Simulation summary

formula & space group & case & method & remark & Mo site moment, m(Mo) [Bohr magnetons] \\
\hline
copper & Fm-3m, #225 & Mo solute atom at the (111) surface, surface: vicinal (332) (unreconstructed), step: B (close-packed, triangular microfacet), terrace width: 11.7 Å, coverage: 1 Mo/7.6 Å of step, configuration: step-attached adatom & RPBE on rescaled PBEsol geometries & relaxed with another moment than this method's & 3.1 \\